First-principles data

We ran HSE06 on N on O's site with added H near the interface of amorphous SiO2 on amorphous InGaZnO4 (1.3 Å into the amorphous InGaZnO4 from interface 1) (remark: one site in one model; includes a wider rearrangement of the stack; the passivant doesn't stay bonded at the defect; an unsure charge correction; not checked against measurements) and found that its binding energy of H relative to a free H atom (positive if bound), charge state +3 before and after binding is 3.53 eV.